Simulation summary

r2SCAN run on Ca₂Pd₉As₃ (space group C2/c), species: Br Cl2 F2 finished: energy given off on taking up solid Br = 2.44 eV per Br atom, mass that the first step takes up as Br = 6.3 %, energy given off on taking up Cl2 = 6.15 eV per molecule, mass that the first step takes up as Cl2 = 2.8 %, energy given off on taking up F2 = 10.67 eV per molecule, mass that the first step takes up as F2 = 1.5 %